Computed values

formula, space group, observed, theory, result
LaCoAl₄, "Pmma, #51", -, r²SCAN, elongation of the equilibrium crystal shape 1.03; flatness of the equilibrium crystal shape 1.18; fraction of the Wulff shape covered by the predominant {hkl} family 36 %; average surface energy of the equilibrium crystal shape 1.405 J/m^2; formation energy E_f of 5 nm NPs -0.302 eV/atom; sphericity of the equilibrium crystal shape 0.95
La₄SnI₅, "C2/m, #12", -, r2SCAN+rVV10, elongation of the equilibrium crystal shape 1.81; flatness of the equilibrium crystal shape 1.163; fraction of the Wulff shape covered by the predominant {hkl} family 40 %; average surface energy of the equilibrium crystal shape 0.32 J/m^2; formation energy E_f of 5 nm NPs -1.353 eV/atom; sphericity of the equilibrium crystal shape 0.81
MnCo₅Ga₄, "P4/mmm, #123", -, r²SCAN, elongation of the equilibrium crystal shape 1.01; flatness of the equilibrium crystal shape 1; average surface energy of the equilibrium crystal shape 1.793 J/m^2; formation energy E_f of 5 nm NPs -0.023 eV/atom
L12 Cu₃Au, "Pm3̄m, #221", -, r²SCAN, elongation of the equilibrium crystal shape 1; flatness of the equilibrium crystal shape 1; fraction of the Wulff shape covered by the predominant {hkl} family 58 %; average surface energy of the equilibrium crystal shape 1.415 J/m^2; formation energy E_f of 5 nm NPs 0.105 eV/atom; sphericity of the equilibrium crystal shape 0.94
Nb₂Te₂S, "P2₁/m, #11", -, r2SCAN+rVV10, elongation of the equilibrium crystal shape 1.02; flatness of the equilibrium crystal shape 2.03; fraction of the Wulff shape covered by the predominant {hkl} family 49 %; average surface energy of the equilibrium crystal shape 0.574 J/m^2; formation energy E_f of 5 nm NPs -0.677 eV/atom; sphericity of the equilibrium crystal shape 0.80
TmTe₅, "Cmcm, #63", -, r2SCAN+rVV10, elongation of the equilibrium crystal shape 1.34; flatness of the equilibrium crystal shape 2.19; fraction of the Wulff shape covered by the predominant {hkl} family 45 %; average surface energy of the equilibrium crystal shape 0.26 J/m^2; formation energy E_f of 5 nm NPs -0.518 eV/atom; sphericity of the equilibrium crystal shape 0.79
α-zirconium, -, mean surface energy 1.9 J/m² (α (hcp)), r²SCAN, elongation of the equilibrium crystal shape 1.06; flatness of the equilibrium crystal shape 1; fraction of the Wulff shape covered by the predominant {hkl} family 34 %; average surface energy of the equilibrium crystal shape 1.797 J/m^2; formation energy E_f of 5 nm NPs 0.335 eV/atom; sphericity of the equilibrium crystal shape 0.98
BaZnBi₂, "I4/mmm, #139", -, r²SCAN, elongation of the equilibrium crystal shape 1.03; flatness of the equilibrium crystal shape 1; fraction of the Wulff shape covered by the predominant {hkl} family 47 %; average surface energy of the equilibrium crystal shape 0.43 J/m^2; formation energy E_f of 5 nm NPs -0.501 eV/atom; sphericity of the equilibrium crystal shape 0.94
Zr₄ZnGa₁₀Al, "Pmm2, #25", -, r2SCAN+rVV10, elongation of the equilibrium crystal shape 1.03; flatness of the equilibrium crystal shape 1.03; average surface energy of the equilibrium crystal shape 1.58 J/m^2; formation energy E_f of 5 nm NPs -0.323 eV/atom; sphericity of the equilibrium crystal shape 0.95; relative area of the {001} form in the equilibrium morphology 12.6 %
PtPb₂, "I4/mcm, #140", -, r2SCAN+rVV10, elongation of the equilibrium crystal shape 1.23; flatness of the equilibrium crystal shape 1; fraction of the Wulff shape covered by the predominant {hkl} family 41 %; average surface energy of the equilibrium crystal shape 0.64 J/m^2; formation energy E_f of 5 nm NPs -0.052 eV/atom; sphericity of the equilibrium crystal shape 0.96
VCo₂B₄, "Immm, #71", -, r²SCAN, elongation of the equilibrium crystal shape 1.04; flatness of the equilibrium crystal shape 1.013; average surface energy of the equilibrium crystal shape 2.67 J/m^2; formation energy E_f of 5 nm NPs -0.342 eV/atom; sphericity of the equilibrium crystal shape 0.90
ThCuPO, P4/nmm, -, r2SCAN+rVV10, elongation of the equilibrium crystal shape 1; flatness of the equilibrium crystal shape 1.13; average surface energy of the equilibrium crystal shape 1.48 J/m^2; formation energy E_f of 5 nm NPs -2.026 eV/atom; sphericity of the equilibrium crystal shape 0.91
BaCu₂Sb₂, "P4/nmm, #129", -, r²SCAN, elongation of the equilibrium crystal shape 1.06; flatness of the equilibrium crystal shape 1; average surface energy of the equilibrium crystal shape 0.57 J/m^2; formation energy E_f of 5 nm NPs -0.438 eV/atom; sphericity of the equilibrium crystal shape 0.94; relative area of the {001} form in the equilibrium morphology 1.1 %
YWN3, C2/c, -, r²SCAN, elongation of the equilibrium crystal shape 1.25; flatness of the equilibrium crystal shape 1.201; fraction of the Wulff shape covered by the predominant {hkl} family 52 %; average surface energy of the equilibrium crystal shape 1.26 J/m^2; formation energy E_f of 5 nm NPs -1.045 eV/atom; sphericity of the equilibrium crystal shape 0.88
scheelite-type barium tungstate, -, -, r2SCAN+rVV10, elongation of the equilibrium crystal shape 1; flatness of the equilibrium crystal shape 1.16; fraction of the Wulff shape covered by the predominant {hkl} family 41 %; average surface energy of the equilibrium crystal shape 0.66 J/m^2; formation energy E_f of 5 nm NPs -2.815 eV/atom; sphericity of the equilibrium crystal shape 0.93
NbSe₄, "P4/mcc, #124", -, r2SCAN+rVV10, elongation of the equilibrium crystal shape 2.15; flatness of the equilibrium crystal shape 1; fraction of the Wulff shape covered by the predominant {hkl} family 58 %; average surface energy of the equilibrium crystal shape 0.292 J/m^2; formation energy E_f of 5 nm NPs -0.560 eV/atom; sphericity of the equilibrium crystal shape 0.85
TiCuSi, "Pnma, #62", -, r²SCAN, elongation of the equilibrium crystal shape 1.04; flatness of the equilibrium crystal shape 1.03; fraction of the Wulff shape covered by the predominant {hkl} family 33 %; average surface energy of the equilibrium crystal shape 1.968 J/m^2; formation energy E_f of 5 nm NPs -0.359 eV/atom; sphericity of the equilibrium crystal shape 0.95
Ag2BeSnTe4, I-42m, -, r2SCAN+rVV10, elongation of the equilibrium crystal shape 1.06; flatness of the equilibrium crystal shape 1; average surface energy of the equilibrium crystal shape 0.42 J/m^2; formation energy E_f of 5 nm NPs -0.080 eV/atom; sphericity of the equilibrium crystal shape 0.97; relative area of the {001} form in the equilibrium morphology 10.5 %
Ca2RuSi2, C2/m, -, r²SCAN, elongation of the equilibrium crystal shape 1.24; flatness of the equilibrium crystal shape 1.48; fraction of the Wulff shape covered by the predominant {hkl} family 40 %; average surface energy of the equilibrium crystal shape 0.913 J/m^2; formation energy E_f of 5 nm NPs -0.460 eV/atom; sphericity of the equilibrium crystal shape 0.87
Ag₂IrO₄, "C2/m, #12", -, r²SCAN, elongation of the equilibrium crystal shape 1.01; flatness of the equilibrium crystal shape 1.73; fraction of the Wulff shape covered by the predominant {hkl} family 38 %; average surface energy of the equilibrium crystal shape 0.706 J/m^2; formation energy E_f of 5 nm NPs -0.424 eV/atom; sphericity of the equilibrium crystal shape 0.87
alpha-strontium metasilicate, -, -, r²SCAN, elongation of the equilibrium crystal shape 1.44; flatness of the equilibrium crystal shape 1.13; fraction of the Wulff shape covered by the predominant {hkl} family 27 %; average surface energy of the equilibrium crystal shape 0.85 J/m^2; formation energy E_f of 5 nm NPs -3.163 eV/atom
ZrNiSi, Pnma, -, r²SCAN, elongation of the equilibrium crystal shape 1.05; flatness of the equilibrium crystal shape 1.05; fraction of the Wulff shape covered by the predominant {hkl} family 22.4 %; average surface energy of the equilibrium crystal shape 2.18 J/m^2; formation energy E_f of 5 nm NPs -0.681 eV/atom; sphericity of the equilibrium crystal shape 0.95
Zr₂O, "P312, #149", -, r2SCAN+rVV10, elongation of the equilibrium crystal shape 1; flatness of the equilibrium crystal shape 1.046; fraction of the Wulff shape covered by the predominant {hkl} family 37 %; average surface energy of the equilibrium crystal shape 2.01 J/m^2; formation energy E_f of 5 nm NPs -1.753 eV/atom; sphericity of the equilibrium crystal shape 0.95
LaLuO₂, "R3̄m, #166", -, r2SCAN+rVV10, elongation of the equilibrium crystal shape 1.02; flatness of the equilibrium crystal shape 1; fraction of the Wulff shape covered by the predominant {hkl} family 50 %; average surface energy of the equilibrium crystal shape 1.34 J/m^2; formation energy E_f of 5 nm NPs -3.038 eV/atom; sphericity of the equilibrium crystal shape 0.92